DFT results

When Ni6CuIn2Au3 (space group Pmm2) is calculated with DFT (LDA) (remark: doubtful: it includes the strain energy of another functional's geometry), the energy of mixing from Ni6CuIn5 and Ni6CuAu5 in the Pmm2 structure is -36.62 meV/atom.